Calculated properties

crystal, space group, functional, remark, result
V2CN, No. 156, r²SCAN, -, "near-Fermi-level density of states (DOS, window half-width ≈ 0.4 eV) 0.672 states/eV per atom"
BaAu2PbTe4, No. 23, WC, doubtful: it relaxed to a cell whose proportions differ from the given one's by over 8%, formation energy per atom -0.44 eV/atom